First-principles data

RPBE on r²SCAN+rVV10 geometries predicts that one Ta atom on free-standing monolayer 1H-MoS2 with two S vacancies, one in each face and as close as they can be (remark: the same calculation in r2SCAN+rVV10 missed its lab check) has a binding energy (at its deepest site, against the free atom, positive if bound) of 5.45 eV, an energy relative to the free atom (at the transition state for passing through) of -1.64 eV, an energy relative to an adatom on the pristine sheet (at its deepest site) of -3.14 eV and an energy relative to an adatom on the pristine sheet (at the transition state for passing through) of 0.67 eV.
r²SCAN gives the C_i-N_i defect pair in cubic Cu (space group #225) (pair at 4.38 Å in a cell of 108 lattice sites, no bridging host atoms, 6 Cu in the first shell of C, 6 in that of N) (remark: not checked against measurements; may not be converged with the k-mesh) a binding energy (positive if they attract) of 0.001 eV.
rev-vdW-DF2 on r²SCAN+rVV10 geometries predicts that one Pt atom on free-standing graphene with a six-atom hole (one ring) whose 6 rim atoms each carry one F (remark: the same calculation in r2SCAN+rVV10 missed its lab check; a lower state that displaces an atom of the sheet isn't counted) has a binding energy (at its deepest site, against the free atom, positive if bound) of 2.30 eV and an energy relative to an adatom on the pristine sheet (at its deepest site) of -0.45 eV.
r²SCAN+rVV10 gives one Na atom on free-standing monolayer h-BN with a 21.8° tilt boundary of pentagons and heptagons, with N-N bonds (remark: this method missed its lab check) a binding energy (at its deepest site, against the free atom, positive if bound) of 0.17 eV, an energy relative to the free atom (at the transition state for passing through) of 5.03 eV, an energy relative to bulk Na (at its deepest site) of 0.96 eV, an energy relative to bulk Na (at the transition state for passing through) of 6.17 eV, an energy relative to an adatom on the pristine sheet (at its deepest site) of -0.03 eV and an energy relative to an adatom on the pristine sheet (at the transition state for passing through) of 5.17 eV.
rev-vdW-DF2 on r²SCAN+rVV10 geometries gives Pb adatom on freestanding h-BN monolayer with one B vacancy and 3 O substituents on its rim (remark: the same calculation in r2SCAN+rVV10 missed its lab check) a binding energy (at its deepest site, against the free atom, positive if bound) of 0.56 eV, an energy relative to the free atom (at the transition state for passing through) of 5.01 eV, an energy relative to an adatom on the pristine sheet (at its deepest site) of -0.07 eV and an energy relative to an adatom on the pristine sheet (at the transition state for passing through) of 5.49 eV.
rev-vdW-DF2 on r²SCAN+rVV10 geometries predicts that one Fe atom on a free-standing graphene monolayer with a divacancy and 4 substitutional N at its rim (remark: the same calculation in r2SCAN+rVV10 missed its lab check) has a binding energy (at its deepest site, against the free atom, positive if bound) of 7.38 eV and an energy relative to an adatom on the pristine sheet (at its deepest site) of -6.83 eV.
rev-vdW-DF2 on r²SCAN+rVV10 geometries predicts that single Sb atom on freestanding 1T-ZrS2 monolayer with two S vacancies at nearest sites on opposite faces (remark: the same calculation in r2SCAN+rVV10 missed its lab check; may not be converged; the empty opening is metastable) has a binding energy (at its deepest site, against the free atom, positive if bound) of 3.77 eV, an energy relative to the free atom (at the transition state for passing through) of -2.24 eV, an energy relative to an adatom on the pristine sheet (at its deepest site) of -2.83 eV and an energy relative to an adatom on the pristine sheet (at the transition state for passing through) of -1.30 eV.
HSE06+rVV10 on r²SCAN+rVV10 geometries gives V adatom on free-standing h-BN monolayer containing a four-atom nanopore (one N and its three nearest neighbours) with one H attached to each of its 6 rim atoms (remark: the same calculation in r2SCAN+rVV10 missed its lab check) a binding energy (at its deepest site, against the free atom, positive if bound) of 0.59 eV, an energy relative to the free atom (at the transition state for passing through) of 0.44 eV, an energy relative to an adatom on the pristine sheet (at its deepest site) of -0.04 eV and an energy relative to an adatom on the pristine sheet (at the transition state for passing through) of 0.99 eV.
r²SCAN+rVV10 gives one copper atom on free-standing monolayer 1H-WSe2 with one tungsten vacancy (remark: this method missed its lab check) a binding energy (at its deepest site, against the free atom, positive if bound) of 5.07 eV, an energy relative to the free atom (at the transition state for passing through) of -4.90 eV, an energy relative to bulk Cu (at its deepest site) of -0.94 eV, an energy relative to bulk Cu (at the transition state for passing through) of -0.77 eV, an energy relative to an adatom on the pristine sheet (at its deepest site) of -3.75 eV and an energy relative to an adatom on the pristine sheet (at the transition state for passing through) of -3.58 eV.
HSE06+rVV10 on r²SCAN+rVV10 geometries predicts that one Nb atom on free-standing pristine monolayer 1T-TiS2 (remark: the same calculation in r2SCAN+rVV10 missed its lab check; a lower state that displaces an atom of the sheet isn't counted) has a binding energy (at its deepest site, against the free atom, positive if bound) of 5.94 eV.
rev-vdW-DF2 on r²SCAN+rVV10 geometries predicts that Fe adatom on free-standing 1H-WSe2 monolayer with a WSe_3 vacancy cut from the upper face, one W removed with three of its Se neighbours (remark: the same calculation in r2SCAN+rVV10 missed its lab check) has a binding energy (at its deepest site, against the free atom, positive if bound) of 5.29 eV and an energy relative to an adatom on the pristine sheet (at its deepest site) of -3.76 eV.
RPBE on r²SCAN+rVV10 geometries gives one Pd atom on a suspended 1H-MoS2 monolayer having a single upper-face S vacancy, with 2% biaxial tensile strain (remark: the same calculation in r2SCAN+rVV10 missed its lab check) a binding energy (at its deepest site, against the free atom, positive if bound) of 3.37 eV, an energy relative to the free atom (at the transition state for passing through) of 1.76 eV, an energy relative to an adatom on the pristine sheet (at its deepest site) of -1.73 eV and an energy relative to an adatom on the pristine sheet (at the transition state for passing through) of 3.40 eV.
HSE06-D3(BJ) on r²SCAN+rVV10 geometries predicts that one S atom on free-standing graphene with a six-atom hole (one ring) whose 6 rim atoms are replaced by N (remark: barely checked against measurements) has a binding energy (at its deepest site, against the free atom, positive if bound) of 1.51 eV.
r²SCAN+rVV10 gives one In atom on a free-standing trigonal-prismatic (1H) MoS2 monolayer with two adjacent S top-bottom pairs missing (remark: this method missed its lab check) a binding energy (at its deepest site, against the free atom, positive if bound) of 2.86 eV, an energy relative to the free atom (at the transition state for passing through) of -0.06 eV, an energy relative to bulk In (at its deepest site) of -0.22 eV, an energy relative to bulk In (at the transition state for passing through) of 2.59 eV, an energy relative to an adatom on the pristine sheet (at its deepest site) of -1.46 eV and an energy relative to an adatom on the pristine sheet (at the transition state for passing through) of 1.34 eV.
rev-vdW-DF2 on r²SCAN+rVV10 geometries gives one Pt atom on a suspended 1H-MoS2 monolayer having a single upper-face S vacancy, with 2% biaxial tensile strain (remark: the same calculation in r2SCAN+rVV10 missed its lab check) a binding energy (at its deepest site, against the free atom, positive if bound) of 5.91 eV, an energy relative to the free atom (at the transition state for passing through) of -1.31 eV, an energy relative to an adatom on the pristine sheet (at its deepest site) of -2.69 eV and an energy relative to an adatom on the pristine sheet (at the transition state for passing through) of 1.92 eV.
rev-vdW-DF2 on r²SCAN+rVV10 geometries gives single Cr adatom on a free-standing pristine 1H-MoS2 monolayer (remark: the same calculation in r2SCAN+rVV10 missed its lab check) a binding energy (at its deepest site, against the free atom, positive if bound) of 1.38 eV and an energy relative to the free atom (at the transition state for passing through) of 0.78 eV.
HSE06+rVV10 on r²SCAN+rVV10 geometries gives Li adatom on free-standing monovacancy graphene (one C atom missing) (remark: the same calculation in r2SCAN+rVV10 missed its lab check) a binding energy (at its deepest site, against the free atom, positive if bound) of 2.77 eV, an energy relative to the free atom (at the transition state for passing through) of 0.15 eV, an energy relative to an adatom on the pristine sheet (at its deepest site) of -1.45 eV and an energy relative to an adatom on the pristine sheet (at the transition state for passing through) of 1.47 eV.
HSE06+rVV10 on r²SCAN+rVV10 geometries gives one Ti atom on free-standing monolayer 1H-MoS2 with two S vacancies, one in each face and as close as they can be, at 2% biaxial tension (remark: the same calculation in r2SCAN+rVV10 missed its lab check) a binding energy (at its deepest site, against the free atom, positive if bound) of 5.15 eV, an energy relative to the free atom (at the transition state for passing through) of -2.45 eV, an energy relative to an adatom on the pristine sheet (at its deepest site) of -2.60 eV and an energy relative to an adatom on the pristine sheet (at the transition state for passing through) of 0.10 eV.
HSE06+rVV10 on r²SCAN+rVV10 geometries gives one Hf atom on free-standing pristine monolayer 1T-PtS2 (remark: the same calculation in r2SCAN+rVV10 missed its lab check) a binding energy (at its deepest site, against the free atom, positive if bound) of 8.36 eV and an energy relative to the free atom (at the transition state for passing through) of -5.36 eV.
rev-vdW-DF2 on r²SCAN+rVV10 geometries gives one Cu atom on free-standing graphene with a Stone-Wales defect (remark: the same calculation in r2SCAN+rVV10 missed its lab check) a binding energy (at its deepest site, against the free atom, positive if bound) of 0.78 eV, an energy relative to the free atom (at the transition state for passing through) of 3.74 eV, an energy relative to an adatom on the pristine sheet (at its deepest site) of -0.40 eV and an energy relative to an adatom on the pristine sheet (at the transition state for passing through) of 4.12 eV.
RPBE on rescaled r²SCAN geometries predicts that the C-O pair (interstitial C and O off-centre on a vacant Ir site) in Ir (space group Fm-3m) (108-site supercell) (remark: not checked against measurements; may include binding to the vacancy beside O; the interaction reaches far, so further shells and periodic images may matter) has a binding energy (of the most stable configuration found, positive if they attract) of 1.088 eV.
r²SCAN predicts that the O-S pair (interstitial O and S off-centre on a vacant Al site) in Al (space group Fm-3m) (108-site supercell, 2.79 Å apart, sharing no host neighbours, O beside 3 Al, S beside 3 Al) (remark: not checked against measurements; may include binding to the vacancy beside S) has a binding energy (positive if they attract) of 0.139 eV.
rev-vdW-DF2 on r²SCAN+rVV10 geometries predicts that V adatom on free-standing DV-graphene (remark: the same calculation in r2SCAN+rVV10 missed its lab check) has a binding energy (at its deepest site, against the free atom, positive if bound) of 6.59 eV, an energy relative to the free atom (at the transition state for passing through) of -5.61 eV, an energy relative to an adatom on the pristine sheet (at its deepest site) of -5.32 eV and an energy relative to an adatom on the pristine sheet (at the transition state for passing through) of -4.34 eV.
rev-vdW-DF2 on r²SCAN+rVV10 geometries predicts that one cobalt atom on free-standing monolayer 1H-MoTe2 with one molybdenum vacancy (remark: the same calculation in r2SCAN+rVV10 missed its lab check) has a binding energy (at its deepest site, against the free atom, positive if bound) of 7.15 eV and an energy relative to an adatom on the pristine sheet (at its deepest site) of -4.79 eV.
rev-vdW-DF2 on r²SCAN+rVV10 geometries predicts that one Cs atom on a free-standing graphene monolayer with a divacancy and 4 substitutional N at its rim (remark: the same calculation in r2SCAN+rVV10 missed its lab check) has a binding energy (at its deepest site, against the free atom, positive if bound) of 3.13 eV, an energy relative to the free atom (at the transition state for passing through) of 4.57 eV, an energy relative to an adatom on the pristine sheet (at its deepest site) of -1.60 eV and an energy relative to an adatom on the pristine sheet (at the transition state for passing through) of 6.10 eV.
r²SCAN+rVV10 predicts that one Se atom on free-standing monolayer h-BN with a single N vacancy (the relaxed defect's two sides differ, and one is called the upper) (remark: barely checked against measurements) has a binding energy (at its deepest site, against the free atom, positive if bound) of 4.88 eV and an energy relative to an adatom on the pristine sheet (at its deepest site) of -4.44 eV.
r²SCAN+rVV10 predicts that single rhodium atom on free-standing monolayer 1H-MoS2 with O in place of both S atoms of one column (remark: this method missed its lab check; a site away from the opening is lower) has a binding energy (at its deepest site, against the free atom, positive if bound) of 2.64 eV, an energy relative to bulk Rh (at its deepest site) of 3.15 eV and an energy relative to an adatom on the pristine sheet (at its deepest site) of 0.34 eV.
HSE06+rVV10 on r²SCAN+rVV10 geometries gives one Mo atom on free-standing monolayer h-BN with a six-atom hole (one ring) whose 6 rim atoms each carry one H (remark: the same calculation in r2SCAN+rVV10 missed its lab check; a lower state that displaces an atom of the sheet isn't counted) a binding energy (at its deepest site, against the free atom, positive if bound) of 0.28 eV and an energy relative to an adatom on the pristine sheet (at its deepest site) of -0.04 eV.
HSE06+rVV10 on r²SCAN+rVV10 geometries predicts that one Pd atom on suspended single-layer 1H-MoTe2 with one O substituting for Te on the upper side (remark: the same calculation in r2SCAN+rVV10 missed its lab check) has a binding energy (at its deepest site, against the free atom, positive if bound) of 2.47 eV, an energy relative to the free atom (at the transition state for passing through) of -0.84 eV, an energy relative to an adatom on the pristine sheet (at its deepest site) of 0.04 eV and an energy relative to an adatom on the pristine sheet (at the transition state for passing through) of 1.67 eV.
HSE06+rVV10 on r²SCAN+rVV10 geometries predicts that one Al atom on suspended single-layer 1H-MoSe2 with one O substituting for Se on the upper side (remark: the same calculation in r2SCAN+rVV10 missed its lab check) has a binding energy (at its deepest site, against the free atom, positive if bound) of 2.54 eV, an energy relative to the free atom (at the transition state for passing through) of 0.12 eV, an energy relative to an adatom on the pristine sheet (at its deepest site) of -1.05 eV and an energy relative to an adatom on the pristine sheet (at the transition state for passing through) of 1.60 eV.
HSE06+rVV10 on r²SCAN+rVV10 geometries gives a single Ir adatom on free-standing monolayer h-BN with a six-atom ring vacancy (remark: the same calculation in r2SCAN+rVV10 missed its lab check) a binding energy (at its deepest site, against the free atom, positive if bound) of 6.93 eV and an energy relative to an adatom on the pristine sheet (at its deepest site) of -6.03 eV.
RPBE on r²SCAN+rVV10 geometries gives one Hf atom on freestanding graphene with a single C vacancy surrounded by 3 substitutional N atoms in place of its rim atoms (remark: the same calculation in r2SCAN+rVV10 missed its lab check) a binding energy (at its deepest site, against the free atom, positive if bound) of 5.54 eV, an energy relative to the free atom (at the transition state for passing through) of -3.99 eV, an energy relative to an adatom on the pristine sheet (at its deepest site) of -4.66 eV and an energy relative to an adatom on the pristine sheet (at the transition state for passing through) of -3.10 eV.